First-principles data

monoclinic hafnium dioxide (P2$_1$/c, No. 14), tungsten in an interstitial position, charge +1, spin 1/2, about C1 symmetry, nucleus: Hf with 7 O at 2.07 to 2.31 Å and 1 W at 2.59 Å, 2.59 Å from the atom with the most spin by r2SCAN on HSE06 geometries → N↑ − N↓ in the atom's Voronoi cell 0.011 electrons
diamond cubic Si (Fd-3m), Ge on Si's site next to interstitial C, charge -1, spin 1/2, about Cs symmetry, nucleus: Si with 4 Si at 2.37 to 2.44 Å, 3.37 Å from the atom with the most spin by PBEsol on HSE06 geometries → N↑ − N↓ in the atom's Voronoi cell 0.034 electrons
alpha-quartz silicon dioxide, arsenic at the silicon position next to germanium at the silicon position, charge 0, spin 1/2, about C1 symmetry, nucleus: Si with 4 O at 1.61 to 1.62 Å, 3.18 Å from the atom with the most spin by PBEsol on HSE06 geometries (remark: this charge is never the stable one) → N↑ − N↓ in the atom's Voronoi cell 0.006 electrons
4H-SiC (P63mc), Al on Si's site next to interstitial C, 4H polytype, charge 0, spin 1/2, on the quasi-cubic site of Si, about Cs symmetry, nucleus: Si with 5 C at 1.84 to 1.98 Å, 1.98 Å from the atom with the most spin by HSE06 → N↑ − N↓ in the atom's Voronoi cell 0.045 electrons, s-orbital spin population in the atom's PAW sphere -0.003 electrons, local p-channel spin population (PAW-sphere projection) -0.006 electrons, d-orbital spin population in the atom's PAW sphere 0.030 electrons
sinoite (disilicon dinitride oxide), zinc at the silicon position, charge 0, spin 1, about C1 symmetry, nucleus: Si with 1 O at 1.61 Å and 3 N at 1.71 to 1.74 Å, 1.74 Å from the atom with the most spin by PBEsol on HSE06 geometries → N↑ − N↓ in the atom's Voronoi cell 0.004 electrons
β-silicon nitride (P6$_3$/m, No. 176), antimony at the nitrogen position, charge +1, spin 1/2, on the N site with 3 Si at a mean 1.74 Å, about Cs symmetry, nucleus: Si with 4 N at 1.72 to 1.74 Å, 4.17 Å from the atom with the most spin, mean of 2 alike by DD-PBE0 on HSE06 geometries (remark: this charge is never the stable one) → N↑ − N↓ in the atom's Voronoi cell 0.005 electrons
α-germanium, divacancy (V2), at the measured lattice, charge -1, spin 1/2, about Cs symmetry, nucleus: Ge with 4 Ge at 2.45 to 2.50 Å, 2.5 Å from the atom with the most spin, mean of 2 alike, the lower in isotropic coupling's size of 2 such by r2SCAN on HSE06 geometries (remark: this charge is never the stable one; may be spin-contaminated) → N↑ − N↓ in the atom's Voronoi cell 0.021 electrons
β-gallia (C2/m, No. 12), magnesium at the gallium position, charge +1, spin 1, on the Ga site with 6 O at a mean 2.00 Å, about C1 symmetry, nucleus: Ga with 4 O at 1.82 to 1.90 Å, 4.3 Å from the atom with the most spin, mean of 2 alike by HSE06 → N↑ − N↓ in the atom's Voronoi cell -0.004 electrons, s-orbital spin population in the atom's PAW sphere -0.002 electrons, local p-channel spin population (PAW-sphere projection) -0.004 electrons, d-orbital spin population in the atom's PAW sphere 0.002 electrons